Calculated properties

TlFe₂S₂(100) slab (space group I4/mmm, no. 139), 5.4 Å film by BEEF-vdW (remark: doubtful: it includes the strain energy of another functional's geometry) → surface energy σ 0.74 J/m2
TlLaI, two-dimensional crystal by HISS → calculated largest energy gap near the Fermi level 0.650 eV, calculated E_gap (HOMO-LUMO) 0.650 eV
Pd₂Co₃Fe₅ (space group P4/mmm, no. 123) by PBEsol → magnetic moment per atom 2.00 μB/atom
ZnHgMg₂Se₂S₂ (space group C2, no. 5) by SCAN+rVV10 → CBM effective mass 0.18 m0